Computed values

| Formula | Symmetry | System | Method | Remark | Result |
|---|---|---|---|---|---|
| wurtzite InN | - | As_N center | r²SCAN with HSE06 band edges | a further charge may be stable; this method missed its lab check | q_max (stable charge states) 1 e; minimum stable charge state 0.00 e |
| GaInO₄Zn | #160 | Naᵢ center | DD-RSH-CAM | a lower state may be missing; this method missed its lab check | q_max (stable charge states) 1 e; minimum stable charge state 0.00 e |
| quartz-type GeO₂ | - | Moᵢ center | DD-RSH-CAM | a lower state may be missing; the carriers may be the host's own; a charge may not be stable; this method missed its lab check | q_max (stable charge states) 6 e |
| GaAl7N8 | Cm | Mg on Al's site, an ordered alloy, on the 2a site with 4 N neighbours at a mean 1.90 Å | HSE06 hybrid DFT | a further charge may be stable; not checked against measurements | q_max (stable charge states) 0.00 e; minimum stable charge state -1 e |
| ordered GeSe₀.₇₅S₀.₂₅ | #2 | Clᵢ center, an ordered alloy | HSE06 hybrid DFT | a lower state may be missing; this method missed its lab check | q_max (stable charge states) 1 e; minimum stable charge state -1 e |
| O₆Pb₂TiZr | #160 | Mo_Zr center | r²SCAN with HSE06 band edges | a further charge may be stable | q_max (stable charge states) 2 e; minimum stable charge state -1 e |
| zinc-blende CdS | #216 | Ti_Cd center | r²SCAN with HSE06 band edges | this method missed its lab check | q_max (stable charge states) 2 e; minimum stable charge state 0.00 e |
| cubic Y₂O₃ | - | manganese substitutional on yttrium, site 8a, first coordination shell 6 × O, average site–O distance 2.28 Å | r²SCAN with HSE06 band edges | a further charge may be stable; this method missed its lab check | q_max (stable charge states) 1 e; minimum stable charge state -1 e |